{"compound": "Ir/W(110) (single adatom)", "method": "transition-state theory on r2SCAN+rVV10", "remark": "this method missed its lab check on barriers", "hop frequency per pathway in the easiest direction at 25 °C [s⁻¹]": 0.00023, "hop frequency per pathway in the easiest direction at 100 °C [s⁻¹]": 0.33, "hop frequency per pathway in the easiest direction at 250 °C [s⁻¹]": 1200, "hop frequency per pathway in the easiest direction at 400 °C [s⁻¹]": 120000}
{"compound": "gas-phase dissociation AlMe(NMe2)2⁺ → AlMe(NMe2) + NMe2⁺", "method": "ωB97M-V//ωB97X-D3(BJ)", "remark": "not checked against measurements; a ground state's spin is unsure; the ion is taken intact, though it has a lower isomer", "0 K dissociation energy [eV]": 5.29}
{"compound": "gaseous Mo(PF3)⁻", "system": "quartet, anion of: (trifluorophosphine)molybdenum", "method": "r2SCAN-D4//ωB97X-D3(BJ)", "remark": "the doublet is spin-contaminated, so the true gap may differ much; a ground state's spin is unsure", "electronic energy of the S = 1/2 state relative to the S = 3/2 state [eV]": 0.14}
{"compound": "diamond cubic Si", "space_group": "Fd-3m", "system": "N on Si's site next to interstitial O, charge -1, C1 symmetry", "method": "r2SCAN", "average O–Si bond length (2 bonds of the defect O, 64-site supercell, single k-point) [Å]": 1.629, "average N–Si bond length (3 bonds of the defect N, 64-site supercell, single k-point) [Å]": 1.810, "total spin moment m_spin [Bohr magnetons]": 0}
{"compound": "C14 Laves phase LuOs2", "method": "PBEsol + Boltzmann transport", "remark": "the same calculation in r2SCAN missed its lab check; the mean free path is too short for Boltzmann transport to be reliable", "electrical resistivity due to phonon scattering at 295 K, current along a [μΩ-cm]": 91.6, "electrical resistivity due to phonon scattering at 295 K, current along c [μΩ-cm]": 37.8, "ρph,avg at 295 K (average over directions) [μΩ-cm]": 62.1}
{"compound": "the reaction SiOCH(CH2N(CH3)2)(CH3)* → dmap* + Si* on Ni/Si-terminated NiSi(010) (axes b < a < c)", "system": "dmap: 1-dimethylamino-2-propoxide", "method": "harmonic transition-state theory on r2SCAN+rVV10//rev-vdW-DF2", "remark": "the same calculation in rev-vdW-DF2 missed its lab check on barriers", "log10 k_fwd (s⁻¹) at 200 °C": 2.4, "log10 k_fwd (s⁻¹) at 300 °C": 4.2, "log10 k_fwd (s⁻¹) at 400 °C": 5.5, "log10 of the site-normalized backward rate constant in s⁻¹ at unit coverages, 300 °C": 0.7}
{"compound": "SiH4 on clean Mo(110)", "system": "coverage 0.89 × 10¹⁴ cm⁻², molecular state", "method": "rev-vdW-DF2", "remark": "partly dissociated, with a bond stretched by over 18%; at best metastable, as a reacted form is lower in r2SCAN+rVV10", "closest bonding distance of adsorbate Si to surface Mo [Å]": 2.52}
{"compound": "bare (111) face of copper", "system": "full inhibitor layer of pyrrole (bound by pyrrole → C4H4N* + ½ H2), 1.48 nm² periodic slab, molecular surface concentration 4.0 nm⁻²", "method": "rev-vdW-DF2//r2SCAN+rVV10", "remark": "r2SCAN+rVV10 missed its lab check on layers' densities and losses; the full layer is unfavourable at 200 °C and 100 Pa", "mean ΔEr per molecule [eV]": -0.08, "reaction energy for re-adsorption of the most weakly bound molecule [eV]": 0.03}
{"compound": "(010) HfSi2 surface", "space_group": "Cmcm", "system": "C49 structure, axes c < a < b, 21.9 Å slab, with a stepped cut in a cell of 3.64 × 7.31 Å, on one of the slab's two faces, for the Si atom 2.31 Å below the outermost atom", "method": "r2SCAN", "Bader charge [e]": -1.19, "minimum Si-Si distance [Å]": 2.311}
{"compound": "BBB adsorbed on Si-terminated TiSi2(111) (Strukturbericht C54)", "method": "rev-vdW-DF2", "remark": "the surface itself rearranges", "net atoms-in-molecules (AIM) charge of the adsorbate [e]": -2.87, "ΔΦ upon adsorption (1 adsorbate per 1.36 nm²) [eV]": 0.09, "highest-frequency harmonic mode of the adsorbate [cm⁻¹]": 988}
{"compound": "β-Si3N4", "system": "Pb atom occupying a Si lattice site, total magnetic moment 0 μB for q = 0 and 1 μB for q = -1", "method": "r2SCAN + one-dimensional multiphonon theory with HSE06 coupling", "remark": "one charge is never the lowest (negative U); such values missed their lab check badly, and real capture can be far faster", "direct nonradiative multiphonon electron capture cross section at T = 300 K, initial charge state 0 [cm²]": 3.5e-18}
{"compound": "InGaZnO4", "space_group": "P2/m", "system": "Ir atom occupying a Ga lattice site, Ga and Zn ordered in rows, charge +1, spin 1/2, about Cs symmetry, nucleus: Zn with 4 O at 1.95 to 2.05 Å, 3.45 Å from the atom with the most spin, mean of 2 alike", "method": "HSE06", "remark": "the isotropic part lacks core polarization", "⁶⁷Zn Fermi contact parameter a [MHz]": 6.95, "b(⁶⁷Zn) (hyperfine convention A∥ = a + 2b) [MHz]": 0.95}
{"compound": "α-cristobalite SiO2(101) surface with a single-silanol density of 4.9 nm⁻²", "system": "reaction O-Hf(NEtMe)3* + H2Se → O-Hf(NEtMe)2(SeH)* + HNEtMe (co-reactant's ligand exchange; following O-H* + Hf(NEtMe)4 → O-Hf(NEtMe)3* + HNEtMe; the grafted Hf is bonded to one O and one OH of the surface), surface supercell of 1.63 nm²", "method": "transition-state theory on r2SCAN+rVV10", "remark": "this method missed its lab check on barriers; a lower path may exist", "common logarithm of the rate constant in s⁻¹ for the adsorbed reactant to cross the barrier at 300 °C": 7.6, "common logarithm of the rate constant in s⁻¹ for the adsorbed reactant to cross the barrier at 400 °C": 8.3}
{"compound": "gas-phase dissociation VO(OMe)2⁺ → V(OMe)2⁺ + O", "method": "ωB97M-V//ωB97X-D3(BJ)", "remark": "not checked against measurements; unsure, as CCSD(T) disagrees", "0 K dissociation energy [eV]": 4.55}
{"compound": "amorphous Ga-Zn-O with Ga:Zn = 1:2", "system": "Zn atom (neighbours O at 1.88, 1.95, 2.03 and 2.07 Å; H at 1.92 Å; nearest metal Zn at 2.81 Å; 1.92 Å from the defect) at interstitial H (charge 0; as H on metal; nearest metals Zn at 1.7 Å, Zn at 1.9 Å, Zn at 2.9 Å, Zn at 3.0 Å and Ga at 3.1 Å)", "method": "LAK on r2SCAN geometries", "remark": "a learned potential made the glass; the isotropic part lacks core polarization; this form is never the stable one in HSE06", "a_iso(⁶⁷Zn) [MHz]": -32.3, "⁶⁷Zn HFC tensor principal value of least magnitude [MHz]": -19.4, "principal value of A(⁶⁷Zn) with the second-largest magnitude [MHz]": -33.9, "principal value of A(⁶⁷Zn) with the largest magnitude [MHz]": -43.7}
{"compound": "bare Pt(111)", "system": "reaction MoCl5 → MoCl4* + Cl*, 1.07 nm² cell", "method": "r2SCAN+rVV10", "remark": "its electronic state is in doubt", "dTS(Mo–Cl) of the bond cleaved in the reaction [Å]": 3.59, "lower limit of the transition-state imaginary frequency [cm⁻¹]": 49, "ZPE contribution to the energy of the transition state measured from the separated reactants [eV]": 0.01}
{"compound": "gas-phase reaction TaF4(NH2) → TaF4 + NH2", "method": "a collision-limit estimate on ωB97M-V//PBE0-D3(BJ)", "remark": "not checked against measurements", "log10 of an upper bound on the high-pressure rate constant in s⁻¹ at 200 °C": -26.2, "log10 of an upper bound on the high-pressure rate constant in s⁻¹ at 300 °C": -18.4, "log10 of an upper bound on the high-pressure rate constant in s⁻¹ at 400 °C": -12.9}
{"compound": "gas-phase reaction Hf(CH3)2Cp2 + SiH(OSiH3)3 → Hf(Si(OSiH3)3)(CH3)Cp2 + CH4", "system": "second reactant: a molecular model of a hydride; surface modeled: silica", "method": "ωB97M-V//ωB97X-D3(BJ)", "Eckart tunneling correction factor for the highest transition state at 100 °C": 2.1, "Eckart tunneling correction factor for the highest transition state at 200 °C": 1.6, "Eckart tunneling correction factor for the highest transition state at 300 °C": 1.4, "Eckart tunneling correction factor for the highest transition state at 400 °C": 1.2}
{"compound": "the reaction Ir(cod)* → Ir(cyclo[CCH2CH2CHCHCH2CH2CH])* + H* on Ir(111)", "system": "cod: 1,5-cyclooctadiene", "method": "rev-vdW-DF2", "remark": "this method missed its lab check", "activation energy from the adsorbed reactant [eV]": 0.68}
{"compound": "Si2N2O", "space_group": "Cmc21", "system": "vacancy–N defect pair (V_O–N_O), charge 0, spin 1/2, about Cs symmetry, nucleus: Si with 1 O at 1.62 Å and 3 N at 1.72 to 1.73 Å, 3.85 Å from the atom with the most spin, mean of 2 alike", "method": "PBEsol on HSE06 geometries", "remark": "the isotropic part lacks core polarization", "Si-29 contact hyperfine constant [MHz]": 1.69, "A_dip(²⁹Si) (A∥ = A_iso + 2A_dip) [MHz]": -0.32}
{"compound": "the aqueous cleavage of the Si-N bond of Si(NHSiH3)2(OH)-NHSiH3 (a cluster model of silicon nitride) by water (helped by F⁻)", "system": "3 further explicit waters, etchant at 1 mol/L, associative path", "method": "ωB97M-V/SMD//B3LYP-D4", "remark": "this method missed its lab check", "electronic energy of the entrance-channel complex relative to the separated-reactant asymptote [kJ mol⁻¹]": -49.8, "electronic energy of the first transition structure (Si–O formation accompanied by H transfer) measured from the reactants at infinite separation [kJ mol⁻¹]": 17.1, "electronic energy of intermediate 1 (adduct) referenced to the infinitely separated reactants [kJ mol⁻¹]": -2.0, "electronic energy of TS2 (2 H transfers) relative to the separated reactants [kJ mol⁻¹]": 25.4, "electronic energy of the second intermediate (adduct) relative to the isolated reactants [kJ mol⁻¹]": -41.0, "TS3 electronic energy (Si-N bond breaks, vs. free reactants) [kJ mol⁻¹]": -32.3}
{"compound": "amorphous Ga-Zn-O with Ga:Zn = 1:1", "system": "O atom (neighbours Ga at 1.81 Å (which has 4 O), Zn at 1.86 Å (3 O), Zn at 1.96 Å (4 O); 2.75 Å from the defect) at an O vacancy holding one H (charge +1; as H on metal; the missing O was bonded to 2 Ga and 2 Zn; nearest metals Ga at 1.8 Å, Zn at 2.0 Å, Ga at 2.5 Å, Zn at 2.7 Å and Zn at 2.9 Å)", "method": "HSE06 ΔSCF on r2SCAN geometries", "remark": "not checked against measurements; a learned potential made the glass; without the cell's charged background, about 0.2 eV higher per unit of positive charge", "O 1s XPS binding energy shift vs. the mean over O atoms in the defect-free film [eV]": 0.19}
{"compound": "ZrO2:Ge (Pca2₁, Ge on 6.25% of cation sites)", "system": "(001) film, 0% biaxial strain, one Zr30Ge2O64 SQS", "method": "r2SCAN", "remark": "not checked against measurements", "lattice parameter a [Å]": 5.318, "b [Å]": 5.053, "unit-cell parameter c [Å]": 5.082}
{"compound": "baddeleyite-type HfO2", "system": "vacancy–La defect pair (V_O–La_Hf), charge -2, spin 1/2, on the O site with 3 Hf at a mean 2.08 Å, about C1 symmetry, nucleus: O with 3 Hf at 2.05 to 2.10 Å, 3.7 Å from the atom with the most spin", "method": "DD-PBE0 on HSE06 geometries", "Fermi contact hyperfine coupling a_iso of ¹⁷O [MHz]": -20.7, "oxygen-17 anisotropic hyperfine constant b, defined by A∥ = a + 2b [MHz]": -3.95, "¹⁷O quadrupole coupling constant [MHz]": 1.01, "spin-up minus spin-down electron count in the atom's Voronoi cell [electrons]": 0.057}